First-principles data

Crystal	Space group	Theory	Result
K3TlIn2Br6	C2/m	r2SCAN+rVV10	mean net atomic charge of K from Bader analysis 0.83 e; mean net atomic charge of Tl from Bader analysis 0.67 e; mean net atomic charge of In from Bader analysis 0.72 e; mean net atomic charge of Br from Bader analysis -0.77 e
monoclinic Ba₄ScPu₃O₁₂	C2/m	r2SCAN+U	Ba 5p PDOS per atom integrated over occupied states 5.9; Ba 5p-band center vs. VBM (occupied states) -12.02 eV; Sc 3d PDOS per atom integrated over occupied states 1.2; Sc 3d-band center vs. VBM (occupied states) -2.90 eV; Pu 6d PDOS per atom integrated over occupied states 1.5; Pu 6d-band center vs. VBM (occupied states) -3.69 eV
hexagonal Sc₃Zr₃CuTe₂	P6̄2m	r²SCAN	mean Bader atomic volume of scandium 12.6 Å³; mean Bader atomic volume of zirconium 21.5 Å³; mean Bader atomic volume of copper 25.2 Å³; mean Bader atomic volume of tellurium 32.2 Å³
tetragonal LaY₂Mg	P4/mmm	r²SCAN	ρλ along the worst axis 103 ×10⁻¹⁶ Ω m²
cubic ZrNiPdGa	F4̄3m	r²SCAN	mean net atomic charge of Zr from Bader analysis 1.65 e; mean net atomic charge of Ni from Bader analysis -0.64 e; mean net atomic charge of Pd from Bader analysis -1.04 e; mean net atomic charge of Ga from Bader analysis 0.03 e
rhombohedral K₄La₃US₈	R3̄m	r2SCAN+rVV10	K 3p PDOS per atom integrated over occupied states 6.0; K 3p-band center vs. VBM (occupied states) -14.87 eV; La 5d PDOS per atom integrated over occupied states 1.7; La 4f PDOS per atom integrated over occupied states 0.2; La 4f-band center vs. VBM (occupied states) -2.98 eV; U 6d PDOS per atom integrated over occupied states 1.9
rhombohedral La₂Ir₃Si	R3̄m	r²SCAN	mean net atomic charge of La from Bader analysis 1.41 e; mean net atomic charge of Ir from Bader analysis -1.06 e; mean net atomic charge of Si from Bader analysis 0.35 e
tetragonal Rb₄NpF₁₀	I4/m	r2SCAN+U	shortest Np–F bond length 2.14 Å; shortest Rb–F bond length 2.68 Å